With r2SCAN, we obtain for Cs5Ni4O9 (space group Imm2) a density ρ of 4.26 g cm⁻³, an energy relative to competing phases of 52 meV/atom and a cohesive energy of the solid of 3.90 eV per atom.